Simulation summary

Q: What does hybrid DFT (HSE06) give for (Zn, Zr)-codoped w-GaN with Zn on 8.33% and Zr on 8.33% of cation sites (stress-free, one quasi-random Ga40Zn4Zr4N48 cell, single domain) (remark: the same calculation in r2SCAN+rVV10 missed its lab check)?
A: The d33 piezoelectric coefficient is 5.0 pm/V, the d31 piezoelectric coefficient is -2.2 pm/V, the d15 piezoelectric coefficient is -3.2 pm/V and the thin-film piezoelectric coefficient d33,f along c, substrate-clamped is 3.57 pm/V.

Q: What does DFT-PBEsol give for cation-codoped polar orthorhombic HfO₂ containing Gd (12.5% of cation sites) and Ta (12.5% of cation sites) (stress-free, one quasi-random Hf24Gd4Ta4O64 cell, single domain, axis 1 the long one and 3 along the polarization as counted from fluorite) (remark: not checked against measurements)?
A: The d33 piezoelectric coefficient is -2.7 pm/V, the d31 piezoelectric coefficient is -3.7 pm/V, the d32 piezoelectric coefficient is -1.7 pm/V, the d15 piezoelectric coefficient is -3.2 pm/V, the d24 piezoelectric coefficient is 9.2 pm/V and the thin-film piezoelectric coefficient d33,f along c, substrate-clamped is -4.44 pm/V.

Task: estimate the DFT-PBEsol result for Pca2_1 Hf₀.₅Zr₀.₅O₂:La with 6.25% La on the cation sublattice and 1.56% compensating plus 1.56% uncompensated V_O on the O sublattice (stress-free, one quasi-random Hf15Zr15La2O62 cell, single domain, axis 1 the long one and 3 along the polarization as counted from fluorite) (remark: not checked against measurements; the gap is narrow, which makes responses unsure).
Answer: d33 piezoelectric coefficient -3.1 pm/V, d31 piezoelectric coefficient -2.1 pm/V, d32 piezoelectric coefficient -3.0 pm/V, d15 piezoelectric coefficient -3.5 pm/V, d24 piezoelectric coefficient 7.8 pm/V and thin-film piezoelectric coefficient d33,f along c, substrate-clamped -4.77 pm/V

Q: What does DFT-PBEsol give for lanthanum-doped Hf₀.₇₅Zr₀.₂₅O₂ in the polar Pca2_1 phase, La on 12.5% of cation sites with compensating V_O on 3.12% of O sites (stress-free, one quasi-random Hf21Zr7La4O62 cell, single domain, axis 1 the long one and 3 along the polarization as counted from fluorite) (remark: not checked against measurements; uncertain, as one strain is very soft; functionals disagree widely)?
A: The d33 piezoelectric coefficient is 1.0 pm/V.

Q: What does hybrid DFT (HSE06) give for cation-codoped polar orthorhombic Hf₀.₅Zr₀.₅O₂ containing Lu (6.25% of cation sites) and Ta (6.25% of cation sites) (stress-free, one quasi-random Hf14Zr14Lu2Ta2O64 cell, single domain, axis 1 the long one and 3 along the polarization as counted from fluorite) (remark: not checked against measurements)?
A: The d33 piezoelectric coefficient is -1.6 pm/V, the d31 piezoelectric coefficient is -4.6 pm/V, the d32 piezoelectric coefficient is -1.8 pm/V, the d15 piezoelectric coefficient is -3.8 pm/V, the d24 piezoelectric coefficient is 6.5 pm/V and the thin-film piezoelectric coefficient d33,f along c, substrate-clamped is -3.37 pm/V.

Task: estimate the DFT (LDA) result for wurtzite ZnO with Na on 8.33% of the cation sites and In on 8.33% of the cation sites (stress-free, one quasi-random Zn40Na4In4O48 cell, single domain) (remark: the same calculation in r2SCAN+rVV10 missed its lab check; the gap is narrow, which makes responses unsure).
Answer: d33 piezoelectric coefficient 16.4 pm/V, d31 piezoelectric coefficient -7.8 pm/V, d15 piezoelectric coefficient -15.3 pm/V and thin-film piezoelectric coefficient d33,f along c, substrate-clamped 7.40 pm/V

Task: estimate the r2SCAN+rVV10 result for (Mg, Mo)-codoped w-GaN with Mg on 12.5% and Mo on 4.17% of cation sites (stress-free, one quasi-random Ga40Mg6Mo2N48 cell, single domain) (remark: this method missed its lab check).
Answer: d33 piezoelectric coefficient 4.1 pm/V, d31 piezoelectric coefficient -1.8 pm/V, d15 piezoelectric coefficient -3.1 pm/V and thin-film piezoelectric coefficient d33,f along c, substrate-clamped 3.03 pm/V

Task: estimate the DFT-PBEsol result for charge-compensated La/Ga co-doped polar orthorhombic Hf₀.₅Zr₀.₅O₂ (Pca2_1) with La on 6.25% and Ga on 6.25% of cation sites and vacancies on 3.12% of O sites (stress-free, one quasi-random Hf14Zr14La2Ga2O62 cell, single domain, axis 1 the long one and 3 along the polarization as counted from fluorite) (remark: not checked against measurements).
Answer: d33 piezoelectric coefficient -2.4 pm/V, d31 piezoelectric coefficient -1.4 pm/V, d32 piezoelectric coefficient -2.7 pm/V, d15 piezoelectric coefficient -1.8 pm/V, d24 piezoelectric coefficient 6.4 pm/V and thin-film piezoelectric coefficient d33,f along c, substrate-clamped -3.76 pm/V

Task: estimate the hybrid DFT (HSE06) result for wurtzite GaN with Ge on 6.25% of the cation sites and compensating vacancies on 2.08% of the cation sites (stress-free, one quasi-random Ga44Ge3N48 cell, single domain) (remark: the same calculation in r2SCAN+rVV10 missed its lab check).
Answer: d33 piezoelectric coefficient 2.7 pm/V, d31 piezoelectric coefficient -1.4 pm/V, d15 piezoelectric coefficient -3.1 pm/V and thin-film piezoelectric coefficient d33,f along c, substrate-clamped 2.04 pm/V

Task: estimate the hybrid DFT (HSE06) result for (Be, Si)-codoped w-GaN with Be on 16.7% and Si on 16.7% of cation sites (stress-free, one quasi-random Ga32Be8Si8N48 cell, single domain) (remark: the same calculation in r2SCAN+rVV10 missed its lab check).
Answer: d33 piezoelectric coefficient 1.9 pm/V, d31 piezoelectric coefficient -0.8 pm/V, d15 piezoelectric coefficient -1.5 pm/V and thin-film piezoelectric coefficient d33,f along c, substrate-clamped 1.51 pm/V

Q: What does DFT-PBEsol give for w-AlN:La with La at 8.33% of cation sites (stress-free, one quasi-random Al44La4N48 cell, single domain) (remark: the same calculation in r2SCAN+rVV10 missed its lab check)?
A: The d33 piezoelectric coefficient is 7.4 pm/V, the d31 piezoelectric coefficient is -3.2 pm/V, the d15 piezoelectric coefficient is -5.3 pm/V and the thin-film piezoelectric coefficient d33,f along c, substrate-clamped is 5.19 pm/V.

Task: estimate the DFT (r2SCAN) result for w-GaN:Yb with Yb at 4.17% of cation sites (stress-free, one quasi-random Ga46Yb2N48 cell, single domain) (remark: the same calculation in r2SCAN+rVV10 missed its lab check).
Answer: d33 piezoelectric coefficient 3.1 pm/V, d31 piezoelectric coefficient -1.6 pm/V, d15 piezoelectric coefficient -3.1 pm/V and thin-film piezoelectric coefficient d33,f along c, substrate-clamped 2.24 pm/V

Task: estimate the r2SCAN+rVV10 result for (Li, Sc)-codoped w-ZnO with Li on 4.17% and Sc on 4.17% of cation sites (stress-free, one quasi-random Zn44Li2Sc2O48 cell, single domain) (remark: this method missed its lab check).
Answer: d33 piezoelectric coefficient 15.2 pm/V, d31 piezoelectric coefficient -7.3 pm/V, d15 piezoelectric coefficient -14.0 pm/V and thin-film piezoelectric coefficient d33,f along c, substrate-clamped 7.08 pm/V

Task: estimate the DFT (r2SCAN) result for Hf-doped wurtzite Al₀.₇₅Sc₀.₂₅N with Hf on 18.8% of cation sites and charge-compensating vacancies on 6.25% of cation sites (stress-free, one quasi-random Al24Sc12Hf9N48 cell, single domain) (remark: the same calculation in r2SCAN+rVV10 missed its lab check).
Answer: d33 piezoelectric coefficient 51.4 pm/V, d31 piezoelectric coefficient -16.9 pm/V, d15 piezoelectric coefficient -0.2 pm/V and thin-film piezoelectric coefficient d33,f along c, substrate-clamped 24.30 pm/V

Q: What does DFT (r2SCAN) give for (Ca, Sn)-codoped w-AlN with Ca on 8.33% and Sn on 8.33% of cation sites (stress-free, one quasi-random Al40Ca4Sn4N48 cell, single domain) (remark: the same calculation in r2SCAN+rVV10 missed its lab check)?
A: The d33 piezoelectric coefficient is 6.5 pm/V, the d31 piezoelectric coefficient is -2.8 pm/V, the d15 piezoelectric coefficient is -3.7 pm/V and the thin-film piezoelectric coefficient d33,f along c, substrate-clamped is 4.63 pm/V.

Task: estimate the DFT-PBEsol result for polar orthorhombic (Pca21) HfO2 with La on 3.12% of the cation sites and Nb on 3.12% of the cation sites (stress-free, one quasi-random Hf30LaNbO64 cell, single domain, axis 1 the long one and 3 along the polarization as counted from fluorite) (remark: not checked against measurements).
Answer: d33 piezoelectric coefficient -2.2 pm/V, d31 piezoelectric coefficient -3.4 pm/V, d32 piezoelectric coefficient -1.7 pm/V, d15 piezoelectric coefficient -2.8 pm/V, d24 piezoelectric coefficient 8.3 pm/V and thin-film piezoelectric coefficient d33,f along c, substrate-clamped -3.85 pm/V